Ge2 Hf2 Pd1 (P4/mbm, No. 127), arsenic replacing germanium, 1 in 12 by PBEsol -> substitutional energy 0.11 eV
Ga5AlPSb5 (P1), Sn substituting for Sb (site 5 of 5), 1 in 10 by MS1 (remark: doubtful: it includes the strain energy of another functional's geometry) -> substitutional energy 0.96 eV
Al1 Cu1 Ti1 (Amm2, No. 38), lithium replacing copper (site 2 of 3), 1 in 12 by r2SCAN -> substitutional energy 0.98 eV
Be1 Se2 Zn1 (P-4m2, No. 115), chlorine replacing selenium, 1 in 16 by PBEsol -> substitutional energy 1.76 eV
S2 Ti1 (I41/amd, No. 141), palladium replacing titanium, 1 in 8 by vdW-DF-C09 (remark: doubtful: it includes the strain energy of another functional's geometry) -> substitutional energy 4.02 eV
Ir2Ga9 (Pc), Ge substituting for Ga (site 4 of 9), 1 in 36 by PET-OMat-S (machine-learned potential) -> substitutional energy 0.24 eV
Cu3 Nb2 O8 (P-1, No. 2), molybdenum replacing niobium, 1 in 4 by r2SCAN+D3(BJ) (remark: not the ground state; doubtful: it includes the strain energy of another functional's geometry) -> substitutional energy 2.39 eV
Sr2CuO3 (Immm), Bi substituting for Cu, 1 in 5 by r2SCAN+SOC (remark: doubtful: it includes the strain energy of another functional's geometry) -> substitutional energy 1.68 eV
C1 Co3 Cu1 La1 (P6/mmm, No. 191), phosphorus replacing carbon, 1 in 6 by BEEF-vdW (remark: doubtful: it includes the strain energy of another functional's geometry) -> substitutional energy -1.13 eV
Ir1 Rh1 (R-3m, No. 166), copper replacing iridium, 1 in 16 by r2SCAN+rVV10 (remark: doubtful: it includes the strain energy of another functional's geometry) -> substitutional energy 0.19 eV
Cd1 Mg3 O4 (Cmmm, No. 65), nitrogen replacing oxygen (next to 1 Cd and 5 Mg), 1 in 16 by PBEsol -> substitutional energy 5.30 eV
B6 Y1 (Pm-3m, No. 221), scandium replacing yttrium, 1 in 4 by HSE06 (remark: doubtful: it includes the strain energy of another functional's geometry) -> substitutional energy 1.24 eV
In5AlSb6 (P-4m2), As substituting for Sb (site 2 of 3), 1 in 24 by PBEsol -> substitutional energy -0.22 eV
Ge1 Si5 Sn4 (I-4m2, No. 119), phosphorus replacing silicon (site 3 of 3), 1 in 15 by HSE06 (remark: doubtful: it includes the strain energy of another functional's geometry) -> substitutional energy 0.41 eV
Mg1 N4 Sc2 Ta1 (P2/m, No. 10), molybdenum replacing tantalum, 1 in 4 by r2SCAN -> substitutional energy 2.07 eV
Ag5 Cu3 (Pmm2, No. 25), lithium replacing copper (site 2 of 2), 1 in 12 by PBEsol -> substitutional energy -0.56 eV
stannite-type Cu2ZnSiTe4, gallium replacing copper, 1 in 8 by PBEsol (remark: doubtful) -> substitutional energy 1.22 eV
Al1 C1 Ti3 (Pm-3m, No. 221), lead replacing aluminum, 1 in 8 by PET-OMAD-S (machine-learned potential) -> substitutional energy 0.34 eV
Ni7Sn (Fm-3m), Mn substituting for Ni (next to 12 Ni), 1 in 28 by PBEsol -> substitutional energy -0.49 eV
Ge7 Si5 Sn2 (I-4m2, No. 119), arsenic replacing germanium (site 1 of 4), 1 in 14 by MACE-MPA-0 (machine-learned potential) -> substitutional energy 0.16 eV
A15 Cr3Si, indium replacing chromium, 1 in 24 by PBEsol -> substitutional energy 3.94 eV
Ca2 Cu2 Mg1 (P-3m1, No. 164), cadmium replacing magnesium, 1 in 6 by PET-OMat-S (machine-learned potential) -> substitutional energy -0.04 eV
2H-TaSe2, strontium replacing tantalum, 1 in 8 by rMS-RPBEl (remark: doubtful: it includes the strain energy of another functional's geometry) -> substitutional energy 2.00 eV
KTlTe2 (I4/mcm), Sb substituting for Te, 1 in 16 by r2SCAN -> substitutional energy 1.46 eV
palmierite-type Sr3V2O8, sodium replacing strontium (10-fold site), 1 in 6 by HSE06 (remark: doubtful: it includes the strain energy of another functional's geometry) -> substitutional energy 5.90 eV
Ge1 La2 Mg1 O6 (R-3, No. 148), indium replacing magnesium, 1 in 4 by r2SCAN -> substitutional energy 6.08 eV
Cl6 Cr1 Cs2 Pb1 (I4/m, No. 87), silver replacing lead, 1 in 4 by MS-PBEl (remark: doubtful: it includes the strain energy of another functional's geometry) -> substitutional energy 0.74 eV
Cd1 I2 (P-3m1, No. 164), chlorine replacing iodine (site 2 of 5), 1 in 30 by rVV10 -> substitutional energy -0.44 eV
MgCdZn4O6 (P3), Ga substituting for Zn (site 1 of 2), 1 in 12 by r2SCAN -> substitutional energy -0.31 eV
Ru1 Ti3 (Fm-3m, No. 225), tantalum replacing titanium (next to 4 Ru and 4 Ti), 1 in 24 by r2SCAN -> substitutional energy 0.25 eV
MgInGaO4 (Imma), Ge substituting for In, 1 in 4 by SevenNet-l3i5 (machine-learned potential) -> substitutional energy 0.59 eV
Ca2Pd6Sb (C2/m), Li substituting for Pd (10-fold site), 1 in 24 by PBEsol -> substitutional energy 0.00 eV